Calculations on CsRb₂Bi₂Ta₃O₁₂ [R-3m] with r²SCAN yield a magnetic moment of 0.0 μB/atom. With PBEsol, we obtain for the (10-10) Pd₆In₂B surface [P6₃mc] an E_vac − EF of 4.4 eV.